Calculated properties

When Sb substituting for Zn in ilmenite-type ZnSiO3 [R-3] (1 in 8) is calculated with PBEsol+D3 (remark: doubtful: it includes the strain energy of another functional's geometry), the substitution energy E_sub is 5.8 eV.
When the point defect Sn_As (next to 1 Cs, 3 K and 7 Rb) in K₂Rb₃CsAs₂ [P3m1] (1 in every 8 substituted) is calculated with r2SCAN meta-GGA, the theoretical HOMO-LUMO gap is 0.000 eV.
When MoSi₇C₈ [P3m1] is calculated with GFN1-xTB (tight binding), the electronic density of states near the Fermi level (within about 0.4 eV) is 0.193 states/eV per atom.
When the (110) La₃Ba surface [P4/mmm] (13.1 Å thick) is calculated with GGA-PBEsol, the electron work function is 2.7 eV.
When PbCdSn2Se3S [Cm] is calculated with PET-MAD-S 1.6 (machine-learned potential), the bulk modulus is 36 GPa.
When the point defect Na_Mg (site 1 of 2) in Mg₂SiO₄ [P-3m1] (1 in every 12 substituted) is calculated with GAM, the net spin magnetic moment per cell is 0.999 μ_B and the highest spin moment of any atom is 0.061 μ_B.
We ran N12 on the (11-20) surface of TlGeSbBr6 [P312] (10.7 Å film) (remark: doubtful: it includes the strain energy of another functional's geometry) and found that its specific surface energy is 0.1 J/m2.
We ran HSE06 hybrid DFT on Sr substituting for La in LaNiO3 [R-3c] (1 in 8) and found that its net spin magnetic moment per cell is 7 μ_B and its highest spin moment of any atom is 1.153 μ_B.
We ran vdW-DF on HfSe₂I₂ [P-1] and found that its effective mass of electrons is 1.52 m_0.
When Ni₂LaO₄ [I4₁/a] is calculated with PBEsol+DMFT, the highest long-lived on-site d-electron moment in the paramagnetic (PM) phase is 1.345 μ_B and the maximum equal-time d-shell moment is 1.600 μ_B.
When a neutral B interstitial in Al3B5N5P3 [Cm] (32-atom cell, from the pure elements) is calculated with vdW-DF-cx (remark: doubtful: it includes the strain energy of another functional's geometry), the E_form is 1.3 eV.
When the (100) NbHf₃CN₂ surface [I4mm] (11.2 Å thick) is calculated with r2SCAN meta-GGA, the average nearest-neighbor distance is 2.191 Å, the separation of the film's two opposite outermost atomic planes is 9.264 Å and the minimum atomic pair distance r_min is 2.129 Å.